{"compound": "Heusler UNi2In(110) surface", "system": "film thickness 6.8 Å", "method": "LDA", "surface energy [J/m2]": 1.61}